Computed values

## W2CSi in P-6m2
PET-MAD-S 1.6 (machine-learned potential) results
bulk modulus B0: 278 GPa

## Sn2SiGe3 in P3m1
SevenNet-l3i5 (machine-learned potential) results
bulk modulus B0: 54 GPa